Cd3MgSe4 (space group P3m1, No. 156), Sb at the Se position (Sb_Se) (site 1 of 4), 1 in 16 by DFT-LDA (remark: doubtful: the moment doesn't fit the electron count, so bands are partly filled on this k-mesh) -> net spin moment of the cell 0.556 μB, largest spin moment on one atom 0.284 μB